1. K2Pd3S4 (space group Fddd), (001) surface, ending in K over 2 S, from the bulk band edges: hybrid DFT (HSE06) electron affinity 2.32 eV
2. Ga₄As₃P (space group P4̄3m), (210) facet, terminated by a half-occupied layer of As, with 2 Ga beneath, from the bulk band edges: hybrid DFT (HSE06) electron affinity 3.68 eV
3. alpha-triphosphorus pentanitride (space group C2/c), (100) facet, PN₂-terminated, with PN, PN₂ and N beneath, from the bulk band edges: DFT (r2SCAN) electron affinity 2.56 eV
4. BaCa₂Te₃ (space group P3̄m1), (101̄1) facet, terminated by a half-occupied layer of Te, with Ca, Te and Ba beneath, from the bulk band edges: hybrid DFT (HSE06) electron affinity 3.00 eV
5. ZnAl₄O₇ (space group C2/c), (100) facet, terminated by a half-occupied layer of ZnO, with AlO₂ beneath, from the bulk band edges: hybrid DFT (HSE06) electron affinity 2.53 eV
6. Ga7Te10 (space group R32), (01-12) surface, ending in 2 Ga over Te, from the bulk band edges: hybrid DFT (HSE06) electron affinity 3.51 eV
7. EuMoO₄F (space group P2₁/c), (001) facet, O-terminated, with F (out of OF), O (out of OF) and Mo beneath, from the bulk band edges: hybrid DFT (HSE06) electron affinity 6.19 eV
8. CuHg₂AlTe₄ (space group Pmn2₁), (010) facet, Hg₂Te₂-terminated, with CuAlTe₂ beneath, from the bulk band edges: r2SCAN+rVV10 electron affinity 4.39 eV
9. monoclinic zinc diphosphide, (001) facet, ZnP-terminated, with ZnP and P beneath, from the bulk band edges: hybrid DFT (HSE06) electron affinity 3.62 eV
10. BaCrF₅ (space group P2₁2₁2₁), (010) facet, F-terminated, with 2 F beneath, from the bulk band edges: hybrid DFT (HSE06) electron affinity 2.28 eV
11. In₄Sn₃O₁₂ (space group P1), (201̄) facet, terminated by 2 O, with 2 O and O beneath, from the bulk band edges: hybrid DFT (HSE06) electron affinity 5.41 eV
12. Sr₂In₂O₅ (space group C2/m), (010) facet, Sr₂In₂O₅-terminated, with Sr₂In₂O₅ beneath, from the bulk band edges: DFT (r2SCAN) electron affinity 2.37 eV
13. β-rubidium oxalate, (021) facet, O-terminated, with Rb beneath, from the bulk band edges: DFT (r2SCAN) electron affinity 1.98 eV
14. Co₂Mn₃O₈ (space group Pmn2₁), (100) facet, terminated by Mn (out of MnO), with O (out of MnO) and O beneath, from the bulk band edges: r2SCAN+U electron affinity 4.23 eV
15. La₇GdO₁₂ (space group I2₁2₁2₁), (101) facet, O-terminated, with La₃O₃ beneath, from the bulk band edges: hybrid DFT (HSE06) electron affinity 0.08 eV
16. clinopyroxene ZnSiO3 (space group C2/c), (010) surface, ending in Zn (out of ZnO2) over 2 O (out of ZnO2) and Zn, from the bulk band edges: hybrid DFT (HSE06) electron affinity 2.83 eV